{"formula": "Sr3Al5", "sg": "P63/mmc, #194", "xc": "DFT-r2SCAN", "absorptive part of the interband relative permittivity at 0.5 eV": 39, "absorptive part of the interband relative permittivity at 0.75 eV": 35, "absorptive part of the interband relative permittivity at 1 eV": 33, "absorptive part of the interband relative permittivity at 1.25 eV": 31, "absorptive part of the interband relative permittivity at 1.5 eV": 18, "absorptive part of the interband relative permittivity at 2 eV": 21}